anatase O2Ti, (110) in-plane biaxial strain of -3% by DFT-LDA → me* 0.52 m0; vs observed: unstrained O2Ti (anatase, I41/amd): electron mass 1 m_e (smallest effective mass, slightly oxygen-deficient)